First-principles data

Within DFT (LDA), RbTaSCl₄ (#5) is found to have a formation energy of -1.63 eV/atom.
Within PET-OMAD-S (machine-learned potential), KTlSe3 (Cmc21) is found to have a formation energy of -0.51 eV/atom.